| Formula | Symmetry | Case | Functional | Remark | Result |
|---|---|---|---|---|---|
| Li$_{16}$Ta$_{2}$ON$_{8}$ | R$\bar{3}$, rhombohedral | free carriers (electrons) | HSE06 + SOC | - | Seebeck coefficient (1e+18 cm⁻³ doping, 600 K) -640 uV/K; Seebeck coefficient (1e+19 cm⁻³ doping, 600 K) -442 uV/K; Seebeck coefficient (1e+20 cm⁻³ doping, 600 K) -248 uV/K; Seebeck coefficient (1e+21 cm⁻³ doping, 600 K) -83 uV/K |
| rock-salt SrO | - | p-type conduction | r2SCAN + SOC | - | Seebeck coefficient (1e+18 cm⁻³ doping, 600 K) 860 uV/K; Seebeck coefficient (1e+19 cm⁻³ doping, 600 K) 662 uV/K; Seebeck coefficient (1e+20 cm⁻³ doping, 600 K) 464 uV/K; Seebeck coefficient (1e+21 cm⁻³ doping, 600 K) 275 uV/K |
| Mg2HgTe3 | Cc | electrons | HSE06 + SOC | - | Seebeck coefficient (1e+18 cm⁻³ doping, 600 K) -352 uV/K; Seebeck coefficient (1e+19 cm⁻³ doping, 600 K) -170 uV/K; Seebeck coefficient (1e+20 cm⁻³ doping, 600 K) -66 uV/K |
| BaZnSn$_{2}$F$_{8}$ | P$\bar{1}$, triclinic | free carriers (electrons) | r2SCAN + SOC | - | Seebeck coefficient (1e+18 cm⁻³ doping, 600 K) -693 uV/K; Seebeck coefficient (1e+19 cm⁻³ doping, 600 K) -496 uV/K; Seebeck coefficient (1e+20 cm⁻³ doping, 600 K) -303 uV/K; Seebeck coefficient (1e+21 cm⁻³ doping, 600 K) -139 uV/K |
| In7AlP8 | F-43m | electrons | HSE06 + SOC | - | Seebeck coefficient (1e+18 cm⁻³ doping, 600 K) -309 uV/K; Seebeck coefficient (1e+19 cm⁻³ doping, 600 K) -136 uV/K; Seebeck coefficient (1e+20 cm⁻³ doping, 600 K) -58 uV/K |
| clinobarylite (BaBe$_{2}$Si$_{2}$O$_{7}$) | - | p-type conduction | HSE06 + SOC | The holes are so heavy that they may hop rather than move in bands, which the calculation assumes | Seebeck coefficient (1e+18 cm⁻³ doping, 600 K) 828 uV/K; Seebeck coefficient (1e+19 cm⁻³ doping, 600 K) 630 uV/K; Seebeck coefficient (1e+20 cm⁻³ doping, 600 K) 432 uV/K; Seebeck coefficient (1e+21 cm⁻³ doping, 600 K) 237 uV/K |
| BaZrTeO$_{6}$ | P$\bar{3}$1c, trigonal | p-type conduction | r2SCAN + SOC | - | Seebeck coefficient (1e+18 cm⁻³ doping, 600 K) 770 uV/K; Seebeck coefficient (1e+19 cm⁻³ doping, 600 K) 572 uV/K; Seebeck coefficient (1e+20 cm⁻³ doping, 600 K) 374 uV/K; Seebeck coefficient (1e+21 cm⁻³ doping, 600 K) 178 uV/K |
| In$_{2}$WO$_{6}$ | P4$_{2}$/mnm, tetragonal | free carriers (electrons) | r2SCAN + SOC | - | Seebeck coefficient (1e+18 cm⁻³ doping, 600 K) -542 uV/K; Seebeck coefficient (1e+19 cm⁻³ doping, 600 K) -346 uV/K; Seebeck coefficient (1e+20 cm⁻³ doping, 600 K) -164 uV/K; Seebeck coefficient (1e+21 cm⁻³ doping, 600 K) -55 uV/K |